Calculated properties

Compound  Space group  Method  Remark  Formation energy per atom [eV per atom]
RuCoNi₂  No. 187  WC  doubtful: it includes the strain energy of another functional's geometry  0.13